According to r²SCAN+rVV10, the ligand transfer F* + HCOOH → HCOO* + HF, which hands HCOO to a top La atom (originally bonded to 9 F) on LaF3 (0001) surface (surface area of 1.33 nm² per cell) (remark: the saddle may be that of another motion) has a O-La distance at the transition state (a bond that the reaction forms) of 2.72 Å, a H-F distance at the transition state (a bond that the reaction forms) of 1.00 Å, a H-O distance at the transition state (a bond that the reaction breaks) of 1.46 Å and a lower bound on the transition state's imaginary frequency of 45 cm-1.